DFT results

1. atomic F adsorbed on bare Cu(111), coverage 1.14 per nm²: r²SCAN+rVV10 shortest bond from adsorbate F to surface Cu 2.05 Å